Simulation summary

[r2SCAN] hexagonal MgB₂, (112̄2) surface plane: work function φ = 3.82 eV
[HSE06] K₆Mn₃Br₁₄ (P3, no. 143): calculated bandgap = 0.82 eV
[r2SCAN] Li₂CaGeO₄ (I4̄2m, no. 121), (1 0 0) surface plane: surface energy σ = 1.15 J m⁻²
[r2SCAN] In3SnO6 (R-3): ħω_p (r²SCAN) = 3.54 eV, r2SCAN resistivity of a square wire of width 8 nm at 300 K = 56.6 μΩ-cm, phonon-limited resistivity at 77 K from the Ziman formula (r2SCAN) = 0.86 μΩ-cm, Drude relaxation time at 300 K (r2SCAN) = 23.1 fs, r2SCAN phonon-limited TCR at 300 K = 0.478 % per K, ratio of the largest to the smallest principal resistivity = 1.02
[r2SCAN] wurtz-stannite Cu₂HgSiSe₄: E_f = -0.35 eV per atom
[HSEsol] rocksalt-derived Mg₂NbN₃ (C2/m, no. 12): net magnetic moment μ = 0.00 μB/atom
[HSE06] GaAlSb₂ (R3m, no. 160): calculated direct band gap = 1.05 eV
[linear response in r2SCAN] HfTi₂Al₅ (I4/mmm, no. 139): total EPC strength = 0.32
[Boltzmann equation in the hybrid HSE06] 8H-BaMnO₃ (P6₃/mmc, no. 194): off-diagonal share of the lattice thermal conductivity at 300 K in an HSE06 BTE calculation = 15.14 %, average frequency-normalised phonon broadening at 300 K at the HSE06 level = 1.8 %
[r2SCAN] Ba3La4O9 (R3), (01-15) surface: surface energy σ = 0.76 J m⁻²
[r2SCAN] chalcopyrite-type LiPN₂, (1 1 2) surface plane: surface energy σ = 2.52 J m⁻²
[r2SCAN] ErMn₂B₆ (Immm, no. 71): E_f = -0.58 eV per atom
[Boltzmann equation in the hybrid HSE06, with O's mass set to 127.6] TmCuO2 (R-3m), temperature: 300, grain: 20, mass of: O, mass: 127.6: coherence fraction κC/κL at 300 K (HSE06 phonon BTE, one element's mass changed) = 1.00 %, four-phonon scattering fraction for heat-carrying phonons at 300 K (BTE, HSE06, one element's mass changed) = 9.0 %, MFP above which phonons carry half of the heat at 300 K (HSE06 Boltzmann transport, mass of one element altered) = 59.4 nm, lattice thermal conductivity along the a axis at 300 K from the Boltzmann transport equation using HSE06, with the mass of one element altered = 11.97 W/(m·K), HSE06 phonon thermal conductivity in the b direction at 300 K from Boltzmann transport theory with one element's mass artificially altered = 11.97 W/(m·K), c-axis κL at 300 K (HSE06, phonon BTE, one element's mass modified) = 15.68 W/(m·K)
[phonons at Γ and the response to a field (r2SCAN+rVV10)] Mg₅Te₄S (I4̄m2, no. 119): zero-frequency dielectric constant ε(0) given to AMSET = 7.3, polar phonon effective energy ħω_eff = 39 meV
[r2SCAN] GdBO3 (C2/c): lowest optical phonon frequency ω_opt(Γ) = 88 cm⁻¹
[r2SCAN] SnSi₃ (P4̄m2, no. 115): net magnetic moment μ = 0.00 μB/atom